Calculated properties

At the HSE06 + a hydrogenic model with r²SCAN's band mass level, Er_Cd in zinc-blende CdS (remark: this method missed its lab check; 4f levels left out) shows a (+/0) thermodynamic transition level above the valence band edge of 2.08 eV and a (+/0) thermodynamic transition level below the conduction band edge of 0.03 eV.
According to DD-r²SCAN, the V_As–N_As pair in cubic GaAs (ground-state structure at each charge state q) has a (+/-) thermodynamic transition level above the valence band edge of 0.73 eV, a pressure coefficient of the (+1/-1) transition level relative to the valence band maximum of -52 meV/GPa and a pressure coefficient of E_C − ε(+1/-1) of 165 meV/GPa.
According to r²SCAN+rVV10 with HSE06 band edges, interstitial B in In3AlAs4 (P-43m) (an ordered alloy) (remark: a charge may not be stable; a lower state may be missing; spin-orbit coupling matters here, and is left out) has a (3+/+) thermodynamic transition level above the valence band edge of 0.03 eV and a (3+/+) thermodynamic transition level below the conduction band edge of 1.01 eV.
At the DFT-r2SCAN level, Re on Si's site in 4H-SiC (P63mc) (on the quasi-cubic site of Si, net spin 1 μB at charge +2 and 2 μB at charge +1) (remark: one charge would lose its carrier to a band; this method missed its lab check) shows a (2+/+) thermodynamic transition level above the valence band edge of -0.05 eV and a (2+/+) thermodynamic transition level below the conduction band edge of 2.65 eV.
At the r²SCAN with HSE06 band edges level, Ru_Y in cubic Y₂O₃ (Ia3̄) (8a site, CN = 6 (O), d_avg = 2.28 Å) (remark: not converged with the cell's size; less sure for a partly filled d or f shell; a charge may not be stable; an unsure finite-size correction; the carriers may be the host's own; the host's gap may be too narrow) shows a (4+/3+) thermodynamic transition level above the valence band edge of 0.00 eV and a (4+/3+) thermodynamic transition level below the conduction band edge of 5.65 eV.
According to DD-r²SCAN, vanadium incorporated on the Si sublattice in beta-Si₃N₄ (P6₃/m) (ground-state structure at each charge state q) (remark: not checked against measurements) has a (0/-) thermodynamic transition level above the valence band edge of 3.05 eV, a pressure coefficient of the (0/-1) transition level relative to the valence band maximum of 18 meV/GPa and a pressure coefficient of E_C − ε(0/-1) of -4 meV/GPa.
According to DD-RSH-CAM, Pb_Mg in MgO (Fm3̄m) (remark: spin-orbit coupling matters here, and is left out; a charge may not be stable; the host's gap may be too wide) has a (2+/+) thermodynamic transition level above the valence band edge of 4.45 eV, a (2+/+) thermodynamic transition level below the conduction band edge of 4.07 eV, a (+/0) thermodynamic transition level above the valence band edge of 4.53 eV and a (+/0) thermodynamic transition level below the conduction band edge of 3.99 eV.
According to HSE06 on r²SCAN geometries, an added Rh atom in a-SiCN:H (H content 39 at.%) (mean of per-cell minimum-energy sites) (remark: not checked against measurements; the glass is a bond-switching model) has a (2+/+) thermodynamic transition level above the valence band edge of 0.04 eV, a (+/0) thermodynamic transition level above the valence band edge of 2.28 eV and a (0/-) thermodynamic transition level above the valence band edge of 2.46 eV.
At the DD-RSH-CAM level, Coᵢ in wurtzite AlN (P6₃mc) (remark: a lower state may be missing; less sure for a partly filled d or f shell; a charge may not be stable; this method missed its lab check) shows a (+/2-) thermodynamic transition level above the valence band edge of 6.25 eV and a (+/2-) thermodynamic transition level below the conduction band edge of 0.15 eV.
At the DD-RSH-CAM level, interstitial C in ferroelectric LiTaO3 (R3c) (remark: a lower state may be missing; a charge may not be stable; this method missed its lab check) shows a (0/-) thermodynamic transition level above the valence band edge of 5.13 eV, a (0/-) thermodynamic transition level below the conduction band edge of 1.49 eV, a (-/2-) thermodynamic transition level above the valence band edge of 5.22 eV and a (-/2-) thermodynamic transition level below the conduction band edge of 1.41 eV.
According to r²SCAN+rVV10, F on O's site in free-standing monolayer SnO (remark: such values missed their lab check) has a (-/2-) thermodynamic transition level above the valence band edge of 3.82 eV, a (-/2-) thermodynamic transition level below the conduction band edge of -0.40 eV and a (-1/-2) charge transition level relative to the vacuum level of -2.03 eV.
According to r²SCAN+rVV10 with HSE06 band edges, In_Ge in rhombohedral GeTe (remark: spin-orbit coupling matters here, and is left out; this method missed its lab check) has a (0/-) thermodynamic transition level above the valence band edge of 0.09 eV and a (0/-) thermodynamic transition level below the conduction band edge of 0.63 eV.
According to DD-r²SCAN, Auᵢ in alpha-quartz SiO₂ (M_tot = 1 μ_B at q = 0, M_tot = 0 μ_B at q = -1, metastable state at q = 0) (remark: one charge is never the lowest (negative U)) has a (0/-) thermodynamic transition level above the valence band edge of 4.88 eV and a (0/-) thermodynamic transition level below the conduction band edge of 5.70 eV.
According to DFT-HSE06, B_Be in wurtzite BeO (ground-state structure at each charge state q) (remark: not checked against measurements) has a (+/-) thermodynamic transition level above the valence band edge of 7.44 eV, a pressure coefficient of the (+1/-1) transition level relative to the valence band maximum of 24 meV/GPa and a pressure coefficient of E_C − ε(+1/-1) of 26 meV/GPa.
At the r²SCAN+rVV10 on r²SCAN geometries level, an extra Mo atom in hydrogenated amorphous carbon (a-C:H) with 36% H (mean over cells' lowest sites) (remark: not checked against measurements; the glass is a bond-switching model; an electronic state is unsure) shows a (+/0) thermodynamic transition level above the valence band edge of 0.01 eV.
At the DFT-HSE06 level, Rhᵢ in monoclinic HfO₂ (net magnetization 1 μB (q = 0), 0 μB (q = -1)) (remark: one charge is never the lowest (negative U)) shows a (0/-) thermodynamic transition level above the valence band edge of 4.03 eV and a (0/-) thermodynamic transition level below the conduction band edge of 1.69 eV.